First-principles data

mBEEF predicts that RaIrPtSe6 [P312] has a density of electronic states g(E) within roughly 0.4 eV on either side of the Fermi level of 0.766 states/eV per atom. r²SCAN gives the (010) surface of LaYNiCu [Amm2] (5.6 Å film) a work function of 3.35 eV. PET-OMAD-S (machine-learned potential) predicts that tetragonal Y₂Pt₂Bi [No. 127] has an incompressibility of 102 GPa. HSE gives Se_O in rutile vanadium(IV) oxide [No. 136] (dopant: Se, 25%) a density of electronic states g(E) within roughly 0.4 eV on either side of the Fermi level of 0.076 states/eV per atom, a spin polarization near E_F of 84.59 %, a net μ_spin per cell of 2 μ_B and a largest on-site spin moment of 0.920 μ_B. r2SCAN+SOC predicts that hexagonal La₁₂PdAuIn₄ [No. 189] has a formation energy of -0.51 eV/atom. GGA-PBEsol predicts that Pb_Si (site 2 of 3) in orthorhombic La₂Pt₃SnSi₄ [No. 21] (1-in-12 replacement) has a density of electronic states g(E) within roughly 0.4 eV on either side of the Fermi level of 0.328 states/eV per atom. sX-LDA gives a (100) film of strontium trisulfide (thickness of about 13 Å, with substitution of the outermost S by Se) an ionisation energy of 5.98 eV. PET-OMat-S (machine-learned potential) predicts that V_Ni⁰ in tetragonal MnNi₂Zn [No. 123] (32-atom supercell, elemental reference states) (remark: doubtful: it relaxed to a cell whose proportions differ from the given one's by over 8%) has an E_f of 1.46 eV.